Computed values

At the LDA level, the neutral Vac_Mg defect (next to 4 Mg and 4 Zn) in Mg2ScZn (F-43m) (32 atoms per supercell, pure elements as reference) (remark: doubtful: it includes the strain energy of another functional's geometry) shows a formation energy E_f of 0.93 eV.

At the HSE12 level, the (11-20) BeHgS2 surface (R3m) (7.5 Å thick layer) shows a calculated band gap of 2.98 eV.